Simulation summary

| Compound | Case | Functional | Ag–S nearest-neighbour bond length for charge -1 [angstrom] |
|---|---|---|---|
| sphalerite (zinc monosulfide) | Ag in an interstitial position | DFT (r2SCAN) | 2.37 |